First-principles data

| compound | space group | method | result |
|---|---|---|---|
| Sc2Zr2Rh3 | R-3m | DFT-r2SCAN | states at the Fermi level per eV per atom of its element (Sc 3d) 0.47; states at the Fermi level per eV per atom of its element (Zr 4d) 0.62; states at the Fermi level per eV per atom of its element (Rh 4d) 0.16 |
| HfTi5Zn6 | Immm | DFT-r2SCAN | formation energy -0.23 eV/atom |